Calculated properties

Ti-Mo-Cu compound Ti₂MoCu (Fm3̄m) / PET-OMAD-S (machine-learned potential) / shear modulus (Hill average) 60.33 GPa / Young's modulus (Hill average) 160.5 GPa / elastic constant C11 219.5 GPa / elastic constant C12 126.8 GPa / elastic constant C44 71.93 GPa / Poisson's ratio (Hill average) 0.330